DFT results

MnAlOsO6 (space group P-42_1m, #113) was studied in r2SCAN, where its mass density equals 7.02 g/cm³, its decomposition energy ΔEd (compound minus competing phases) equals 13 meV/atom and its E_coh equals 5.56 eV atom⁻¹.
Ta2MoFe6 (space group R-3m, #166) was studied in r2SCAN, where its mass density equals 10.95 g/cm³, its decomposition energy ΔEd (compound minus competing phases) equals 50 meV/atom, its E_coh equals 5.53 eV atom⁻¹ and its total DOS at the Fermi energy equals 0.68 per eV per atom.